Calculated properties

Formula; System; Theory; Remark; Result
amorphous InGaZnO4; "O atom (bonded to 1 In, 2 Ga and 1 Zn; 2.89 Å from the defect) at an O vacancy (charge 0; the missing O was bonded to 2 In, 1 Ga and 1 Zn; nearest metals In at 1.8 Å, Zn at 1.9 Å, Ga at 2.2 Å, In at 2.7 Å and Zn at 3.2 Å)"; r2SCAN; "such values missed their lab check; a learned potential made the glass"; "oxygen-17 quadrupolar coupling C_Q -2.77 MHz; η (EFG) 0.85"
amorphous In-Ga oxide (In:Ga = 2:1); O atom (bonded to 3 In at 2.02 to 2.14 Å), defect-free, quenched sample 1; LAK on r2SCAN geometries; "such values missed their lab check; a learned potential made the glass"; oxygen-17 quadrupolar coupling C_Q 3.08 MHz
a-Ga2O3; O atom (bonded to 3 Ga at 1.86 to 2.09 Å), pristine, quenched model 1; LAK on r2SCAN geometries; "such values missed their lab check; a learned potential made the glass; the sign means little, as η is near 1"; oxygen-17 quadrupolar coupling C_Q -4.54 MHz
amorphous oxide with a metal composition of In:Ga:Zn = 2:1:2; "O atom (bonded to 2 In and 1 Ga; 3.22 Å from the defect) at an O vacancy holding two H (charge +2; as one H on metal and a hydroxyl; the missing O was bonded to 2 In, 1 Ga and 1 Zn; nearest metals Zn at 1.9 Å, In at 2.2 Å, Ga at 2.4 Å, In at 2.6 Å and Zn at 3.2 Å)"; HSE06 on r2SCAN geometries; "such values missed their lab check; a learned potential made the glass"; oxygen-17 quadrupolar coupling C_Q 5.50 MHz
amorphous In-Zn oxide (In:Zn = 1:3); "O atom (neighbours Zn at 1.98 Å (which has 3 O), Zn at 1.98 Å (4 O), Zn at 2.00 Å (4 O), In at 2.13 Å (6 O); 3.24 Å from the defect) at interstitial H (charge -1; as H on metal; nearest metals Zn at 1.6 Å, Zn at 1.7 Å, Zn at 2.6 Å, Zn at 2.6 Å and Zn at 2.8 Å)"; HSE06 on r2SCAN geometries; "such values missed their lab check; a learned potential made the glass; usually not the lowest form at this charge; includes a lasting rearrangement of the glass"; "oxygen-17 quadrupolar coupling C_Q -1.53 MHz; η (EFG) 0.72"
amorphous In-Ga-Zn oxide (In:Ga:Zn = 1:2:1); "O atom (bonded to 3 Ga; 3.28 Å from the defect) at interstitial H (charge -1; as H on metal; nearest metals Zn at 1.8 Å, In at 1.9 Å, Zn at 2.8 Å, Ga at 3.0 Å and Zn at 3.2 Å)"; HSE06 on r2SCAN geometries; "such values missed their lab check; a learned potential made the glass; usually not the lowest form at this charge; includes a lasting rearrangement of the glass"; oxygen-17 quadrupolar coupling C_Q 5.47 MHz
amorphous indium zinc oxide with an atomic In:Zn ratio of 1:1; "O atom (bonded to 4 In; 3.66 Å from the defect) at interstitial H (charge -1; as a hydroxyl; nearest metals Zn at 2.0 Å, In at 2.4 Å, In at 2.7 Å, In at 2.7 Å and In at 3.0 Å)"; r2SCAN; "such values missed their lab check; a learned potential made the glass; metals trap two of the electrons, and in HSE06 such forms are almost never as stable as charge +1"; "oxygen-17 quadrupolar coupling C_Q 2.44 MHz; η (EFG) 0.57"
amorphous indium gallium oxide with an atomic In:Ga ratio of 3:1; "O atom (bonded to 3 In and 1 Ga; 2.82 Å from the defect) at an O vacancy holding one H (charge +1; as H on metal; the missing O was bonded to 3 In and 1 Ga; nearest metals In at 2.0 Å, In at 2.2 Å, In at 2.3 Å, Ga at 2.9 Å and In at 3.7 Å)"; HSE06 on r2SCAN geometries; "such values missed their lab check; a learned potential made the glass"; oxygen-17 quadrupolar coupling C_Q 2.98 MHz
amorphous oxide with a metal composition of In:Ga:Zn = 4:1:1; O atom (bonded to 2 In and 1 Zn at 1.99 to 2.09 Å), pristine, quenched model 3; r2SCAN; "such values missed their lab check; a learned potential made the glass"; "oxygen-17 quadrupolar coupling C_Q 5.57 MHz; η (EFG) 0.33"
amorphous Ga-Zn oxide (Ga:Zn = 5:1); "O atom (bonded to 1 Ga and 2 Zn; 3.20 Å from the defect) at interstitial H (charge +1; as a hydroxyl; nearest metals Zn at 2.4 Å, Ga at 2.6 Å, Ga at 2.6 Å, Zn at 2.8 Å and Zn at 2.8 Å)"; HSE06 on r2SCAN geometries; "such values missed their lab check; a learned potential made the glass"; oxygen-17 quadrupolar coupling C_Q 5.36 MHz
amorphous oxide with a metal composition of In:Ga:Zn = 1:3:2; "O atom (bonded to 1 In and 2 Ga; 2.36 Å from the defect) at an O vacancy holding one H (charge +1; as H on metal; the missing O was bonded to 1 In and 3 Ga; nearest metals Ga at 1.6 Å, Ga at 2.3 Å, In at 2.4 Å, Ga at 2.5 Å and Ga at 3.1 Å)"; LAK on r2SCAN geometries; "such values missed their lab check; a learned potential made the glass"; oxygen-17 quadrupolar coupling C_Q 5.45 MHz
amorphous oxide with a metal composition of In:Ga:Zn = 1:1:4; O atom (bonded to 4 Zn at 1.93 to 2.04 Å), pristine, quenched model 2; r2SCAN; "such values missed their lab check; a learned potential made the glass"; "oxygen-17 quadrupolar coupling C_Q 1.73 MHz; η (EFG) 0.67"